First-principles data

| Formula | Space group | Method | Remark | Result |
|---|---|---|---|---|
| Cmc21 Bi2SiO5(100) on P63mc ZnO(11-20) | - | r²SCAN+rVV10 with HSE06 band edges | - | valence offset (film less substrate) -0.405 eV; conduction offset (film less substrate) 0.811 eV |
| HfGe$_{2}$/SiGe(110) Schottky junction | - | DFT (r2SCAN) | - | interface energy 1.08 J/m² |
| Hf1 Zn5 | F$\bar{4}$3m | DFT (r2SCAN) | - | formation energy 0.02 eV/atom |
| Hf(0001)/hexagonal BN(0001) interface, fit 2 | - | r²SCAN+rVV10 | this method failed a lab check: work of separation | work of separation 0.709 J/m² |
| PbSe(100)/tetragonal GeO$_{2}$(100) interface | - | r²SCAN+rVV10 | - | work of separation 0.444 J/m²; shortest distance across 2.74 Å; interface dipole -0.930 eV |
| LiTa$_{3}$O$_{8}$(110)/BaSnO$_{3}$(110) heterojunction | - | r²SCAN+rVV10 with HSE06 band edges | - | valence offset (film less substrate) -0.515 eV; conduction offset (film less substrate) 1.81 eV |
| La3Cu4Si4 | Immm | r²SCAN+rVV10 | - | work of adhesion to Al(111) by r2SCAN+rVV10 1.93 J/m²; energy of the interface with Al(111) by r2SCAN+rVV10 0.55 J/m²; wetting ratio with Al(111) by r2SCAN+rVV10 0.881 |
| ZrCuSiAs | P4/nmm | DFT (r2SCAN) | - | density 6.62 g/cm³; energy above competing phases 14 meV/atom; cohesive energy 4.96 eV/atom; states at Fermi level 0.15 per eV per atom |
| CdTe(110)/Rb$_{2}$S$_{5}$(001) heterojunction | - | r²SCAN+rVV10 with HSE06 band edges | - | valence offset (film less substrate) 0.572 eV; conduction offset (film less substrate) -0.894 eV |
| Cu(111)/Ru(0001) interface, fit 4 | - | r²SCAN+rVV10 | - | work of separation 3.98 J/m²; shortest distance across 2.44 Å; contact potential -0.344 eV |
| AgGaTe$_{2}$(101)/HgCdO$_{2}$(100) heterojunction | - | r²SCAN+rVV10 with HSE06 band edges | - | valence offset (film less substrate) 1.72 eV; conduction offset (film less substrate) 0.923 eV |
| hexagonal CdSe(11$\bar{2}$0)/RbAlF$_{4}$(001) interface | - | r²SCAN+rVV10 | - | work of separation 0.153 J/m²; shortest distance across 3.48 Å; interface dipole 0.700 eV |
| Sr$_{3}$BiN(110)/InGaAs$_{2}$(100) [zincblende (110)] interface | - | r²SCAN+rVV10 | - | work of separation 0.629 J/m²; shortest distance across 3.06 Å; interface dipole -2.11 eV |
| P63/mmc MoTe2(0001) on P21/c Ba2TiO4(010) | - | r²SCAN+rVV10 with HSE06 band edges | - | valence offset (film less substrate) 0.829 eV; conduction offset (film less substrate) -3.73 eV |
| Sr(10$\bar{1}$1)/Y$_{6}$WO$_{12}$(11$\bar{2}$0) contact | - | r²SCAN+rVV10 with HSE06 band edges | this method failed a lab check: a barrier's change between two metals on one substrate | electron barrier 0.266 eV; hole barrier 4.15 eV |
| Pb/InAlAs$_{2}$(001) Schottky junction | - | DFT (r2SCAN) | - | interface energy 0.507 J/m² |
| TaON(100)/monoclinic HfZrO$_{4}$(001) [ferroelectric hafnia (100)] heterojunction | - | r²SCAN+rVV10 with HSE06 band edges | - | valence offset (film less substrate) 1.54 eV; conduction offset (film less substrate) -1.10 eV |
| Sb(0001) on Al2O3(100) (β-gallia structure) | - | r²SCAN+rVV10 | - | spacing 3.48 Å |
| InP(110)/Ge$_{3}$N$_{4}$(10$\bar{1}$0) interface | - | r²SCAN+rVV10 | - | work of separation 1.82 J/m²; shortest distance across 1.69 Å; interface dipole 0.328 eV |
| Al(111)/ScAl$_{3}$(100) interface, fit 4 | - | r²SCAN+rVV10 | - | work of separation 2.06 J/m²; shortest distance across 2.62 Å; contact potential 0.332 eV |
| Ba$_{2}$ZnAs$_{2}$(010)/FeF$_{2}$(110) heterojunction | - | r²SCAN+rVV10 with HSE06 band edges | - | valence offset (film less substrate) 1.09 eV; conduction offset (film less substrate) -1.50 eV |
| NiAl(110) on a Sr-terminated SrHfO$_{3}$(101) substrate | - | r²SCAN+rVV10 | this method failed a lab check: a work of adhesion's change between two substrates | work of separation 1.54 J/m²; work of adhesion (at most twice the metal's surface energy) 1.54 J/m²; contact angle 103 degrees |
| Hf2 N3 Y2 | C2/m | DFT (r2SCAN) | - | net magnetic moment 0.00 μB/atom |
| rhombohedral CuAlO$_{2}$(11$\bar{2}$0)/WS$_{2}$(0001) heterojunction | - | r²SCAN+rVV10 with HSE06 band edges | - | valence offset (film less substrate) -0.124 eV; conduction offset (film less substrate) 1.87 eV |
| Pnnm OsAs2(001) on I-42d CuInS2(101) | - | r²SCAN+rVV10 with HSE06 band edges | - | valence offset (film less substrate) 0.193 eV; conduction offset (film less substrate) 0.259 eV |
| vertical SnSe$_{2}$/MoSi$_{2}$N$_{4}$ heterostructure of monolayers | - | r²SCAN+rVV10 with HSE06 band edges | - | electron barrier from the lower sheet into the upper -1.45 eV |
| V(100)/RuSb$_{2}$(101) contact | - | r²SCAN+rVV10 with HSE06 band edges | this method failed a lab check: a barrier's change between two metals on one substrate | electron barrier 0.384 eV; hole barrier 0.137 eV |
| Fm-3m Au(100) on Pa-3 SrN2O6(100), fit 2 | - | r²SCAN+rVV10 | this method failed a lab check: work of separation | work of separation 0.300 J/m² |
| AlP(110)/ZnTe(110) heterojunction | - | r²SCAN+rVV10 with HSE06 band edges | - | valence offset (film less substrate) -0.600 eV; conduction offset (film less substrate) -0.368 eV |
| C2/m Ti8Se3(001) on Pm-3m CoAl(110) | - | r²SCAN+rVV10 | - | work of separation 3.15 J/m²; shortest distance across 2.18 Å; contact potential -1.29 eV |
| Pd(100)/monoclinic Al$_{2}$O$_{3}$(100) contact, fit 2 | - | r²SCAN+rVV10 with HSE06 band edges | this method failed a lab check: a barrier's change between two metals on one substrate | electron barrier 3.01 eV; hole barrier 3.63 eV |
| stack of two VTe$_{2}$ monolayers | - | r²SCAN+rVV10 | this method failed a lab check: work of separation | work of separation 0.359 J/m² |